- Cs2PoI6 (Fm-3m), Ta_Po center, substitution level 1/4: DD-r²SCANH (remark: doubtful: the k-points may have missed a band edge, or a crossing of bands) calculated max. energy gap near EF 2.189 eV, calculated HOMO-LUMO energy gap ΔEHL 2.189 eV
- rhombohedral BiFeO3, In_Fe center, substitution level 1/8: r²SCAN+rVV10 calculated max. energy gap near EF 1.815 eV, calculated HOMO-LUMO energy gap ΔEHL 1.815 eV
- InGa3PAs3 (P1), Sb_As center (next to 2 Ga and 2 In), substitution level 1/12: revPBE0 calculated max. energy gap near EF 1.555 eV, calculated HOMO-LUMO energy gap ΔEHL 1.555 eV
- Cs5Nb2S4Cl9 (Immm), I_Cl center (site 2 of 3), substitution level 1/18: GW (G0W0@r²SCAN) calculated max. energy gap near EF 3.677 eV, calculated HOMO-LUMO energy gap ΔEHL 3.677 eV
- Ba2SrS3 (P-3m1), La substituting for Ba, 1 in 18: HSE06 hybrid DFT calculated max. energy gap near EF 3.067 eV, calculated HOMO-LUMO energy gap ΔEHL 0.000 eV
- B1 MgSe, Re_Mg center, substitution level 1/16: r2SCAN meta-GGA calculated max. energy gap near EF 1.162 eV, calculated HOMO-LUMO energy gap ΔEHL 0.000 eV [lab value: undoped MgSe (zincblende, F-43m): band gap 4.0 eV]
- ScInGaN3 (C2), Vac_N^0 center (site 3 of 3), supercell of 36 atoms: r²SCAN+rVV10+SOC calculated max. energy gap near EF 1.256 eV, calculated HOMO-LUMO energy gap ΔEHL 0.000 eV
- CdHg5STe5 (Cm), Vac_Te^0 center (site 3 of 5), supercell of 36 atoms: HSE03 calculated max. energy gap near EF 0.408 eV, calculated HOMO-LUMO energy gap ΔEHL 0.408 eV
- Na2MgC2O6 (R-3), B_C center, substitution level 1/8: DFT-LDA calculated max. energy gap near EF 4.330 eV, calculated HOMO-LUMO energy gap ΔEHL 0.078 eV
- NaInTiF6 (P312), O_i^0 center, supercell of 27 atoms: DFT-LDA calculated max. energy gap near EF 2.591 eV, calculated HOMO-LUMO energy gap ΔEHL 2.591 eV
- LiSrCrF6 (P312): HSE06 hybrid DFT calculated max. energy gap near EF 5.940 eV, calculated HOMO-LUMO energy gap ΔEHL 5.940 eV, largest atomic spin magnetic moment 2.863 μ_B
- Ta2O5 (Pmmn), Al_Ta center, with 12.5% aluminum: r2SCAN meta-GGA (remark: doubtful: the moment doesn't fit the electron count, so bands are partly filled on this k-mesh) calculated max. energy gap near EF 1.821 eV, calculated HOMO-LUMO energy gap ΔEHL 0.000 eV [lab value: Ta2O5 (phase not stated): band gap 4.0 eV (n-type)]
- CdHg3Se4 (I-42m), Zn substituting for Cd, 1 in 4: HSE06 hybrid DFT calculated max. energy gap near EF 0.227 eV, calculated HOMO-LUMO energy gap ΔEHL 0.227 eV
- Mg2MnO3 (Immm), Au_Mn center, substitution level 1/6: r²SCAN+rVV10 calculated max. energy gap near EF 0.629 eV, calculated HOMO-LUMO energy gap ΔEHL 0.629 eV
- WO3 (Pm-3m): HISS calculated max. energy gap near EF 2.258 eV, calculated HOMO-LUMO energy gap ΔEHL 2.258 eV [lab value: WO3 (P21/c): band gap 2.68 eV (bulk)]
- In4GaAlAs6 (C222), Cd substituting for In (site 1 of 2), 1 in 8: HSE06 hybrid DFT calculated max. energy gap near EF 0.679 eV, calculated HOMO-LUMO energy gap ΔEHL 0.000 eV
- KBaHgSb (F-43m), Vac_Ba^0 center, supercell of 32 atoms: r2SCAN meta-GGA calculated max. energy gap near EF 0.470 eV, calculated HOMO-LUMO energy gap ΔEHL 0.000 eV
- InGa3Al4As8 (C2), Al_Ga^0 center (site 1 of 2), supercell of 32 atoms: DFT-LDA calculated max. energy gap near EF 0.717 eV, calculated HOMO-LUMO energy gap ΔEHL 0.717 eV
- Ca4TiN4 (P-1), As_N center (site 2 of 4), substitution level 1/16: r2SCAN meta-GGA calculated max. energy gap near EF 1.732 eV, calculated HOMO-LUMO energy gap ΔEHL 1.732 eV
- In2Cu2Hf3Se8 (P-1): r2SCAN meta-GGA calculated max. energy gap near EF 0.833 eV, calculated HOMO-LUMO energy gap ΔEHL 0.833 eV
- K2LiCrF6 (Fm-3m), Tl substituting for K, 1 in 8: HSE06 hybrid DFT calculated max. energy gap near EF 5.255 eV, calculated HOMO-LUMO energy gap ΔEHL 5.255 eV, total spin moment per cell 12 μ_B, largest atomic spin magnetic moment 2.855 μ_B
- ordered SnSe1.5Te0.5 (Pm): HSEsol calculated max. energy gap near EF 0.330 eV, calculated HOMO-LUMO energy gap ΔEHL 0.330 eV
- Ca2SnTe3 (C2/m), Pb_Sn center, substitution level 1/5: HSE06 hybrid DFT calculated max. energy gap near EF 1.690 eV, calculated HOMO-LUMO energy gap ΔEHL 1.690 eV
- InAl7PAs7 (Cm), H_i^0 center, supercell of 32 atoms: TM calculated max. energy gap near EF 1.058 eV, calculated HOMO-LUMO energy gap ΔEHL 0.000 eV